DFT results

Pd2AuSb (palladium gold antimonide) in Fm-3m, #225 / r2SCAN meta-GGA / formation energy -0.3 eV/atom
CaNpP2 (calcium neptunium phosphide) in R-3m, #166 / r2SCAN meta-GGA / formation energy -1.4 eV/atom
Hf-Mn-Rh compound Hf3MnRh2 in P4/mmm, #123 / r2SCAN meta-GGA / formation energy -0.7 eV/atom
Ti-Pd-Au compound TiPd4Au4 in I4/mmm, #139 / r2SCAN meta-GGA / formation energy -0.4 eV/atom
Sc3Ir2Ga in P4/mmm / r2SCAN meta-GGA / formation energy -1.0 eV/atom
Ge1 S4 Sr2 in Ama2, #40 / r2SCAN+rVV10 / formation energy -1.7 eV/atom
AlBr3 (aluminum bromide) in P21/c, #14 / r2SCAN+rVV10 / formation energy -1.2 eV/atom; vs lab value: formation enthalpy -527 kJ/mol (298 K)
Rb2LiRuF6 (rubidium lithium ruthenium fluoride) in Fm-3m, #225 / r2SCAN meta-GGA / formation energy -2.7 eV/atom
K2NaInSb2 (potassium sodium indium antimonide) in Cmce, #64 / r2SCAN+rVV10 / formation energy -0.6 eV/atom
WFeP2 (tungsten iron phosphide) in P63/mmc, #194 / r2SCAN meta-GGA / formation energy -0.4 eV/atom
Hf-Nb compound HfNb11 in Cmmm, #65 / r2SCAN meta-GGA / formation energy 0.0 eV/atom
Li-Pt compound LiPt7 in Fm-3m, #225 / r2SCAN meta-GGA / formation energy -0.3 eV/atom
Ti-Rh-Ir compound Ti2RhIr in Cmmm, #65 / r2SCAN meta-GGA / formation energy -0.9 eV/atom
Y-Ag-Ga compound YAg3Ga3 in P21/m, #11 / r2SCAN meta-GGA / formation energy -0.3 eV/atom
CuRh2Se4 in C2/m / r2SCAN meta-GGA / formation energy -0.4 eV/atom
CeIrH3 (cerium iridium hydride) in Cmcm, #63 / r2SCAN meta-GGA / formation energy -0.6 eV/atom